formula	space group	method	remark	average volume per atom [Å3/atom]
CaAgCuSi2	I-4m2, No. 119	DFT-PBEsol	-	17
Ag5Se2S	Imm2, No. 44	PET-OMAD-S (machine-learned potential)	-	21
Fe2Si7GeAs3P5	P1, No. 1	DFT-PBEsol	-	17
Fe2Rh8Zn2SnPb3	I4/mmm, No. 139	MACE-MPA-0 (machine-learned potential)	-	16
Ti3GaN	P4/mbm, No. 127	DFT-PBEsol	-	13
Ta6CuPd3	Amm2, No. 38	DFT-PBEsol	doubtful: it relaxed to a cell whose proportions differ from the given one's by over 8%	16
FrCsKNbO4	I-4	DFT-r2SCAN	-	24
La2Rh2In	Cmce	SevenNet-l3i5 (machine-learned potential)	doubtful: it relaxed to a cell whose proportions differ from the given one's by over 8%	24
Pd8Ga6SnGe	R3	DFT-r2SCAN	-	15
V3Zn2N	P4_132, No. 213	PET-OMAD-S (machine-learned potential)	-	11
Sc3Au2CuZn3	P-62m, No. 189	DFT-r2SCAN	-	17
Hf3Nb3B4	Amm2, No. 38	DFT-r2SCAN	-	14
MnNi3Te2Se2	Cmm2, No. 35	MACE-MPA-0 (machine-learned potential)	-	21
PtNi3Ge2Si2	P4mm, No. 99	PET-OMat-S (machine-learned potential)	-	13
CsRbIrClBr5	Imm2, No. 44	PET-OMat-S (machine-learned potential)	-	35
Mn2HfZr2S8	C2/m, No. 12	DFT-PBEsol	-	20